Calculated properties

| formula | system | method | remark | infrared intensity (per cell, field normal to the surface) [km/mol] |
|---|---|---|---|---|
| α-cristobalite SiO2(101) with 4.9 single silanols per nm² | band of the C-C stretch of CH2 bonded to C and Si (mixed with the C-C stretch of CH3 bonded to C; one mode per cell) at the reacting site after the step O-H* + Si(nPr)(OMe)3 → O-Si(nPr)(OMe)2* + MeOH, 1.6 nm² cell | r2SCAN+rVV10 | not checked against measurements; the product may have lower forms | 0.5 |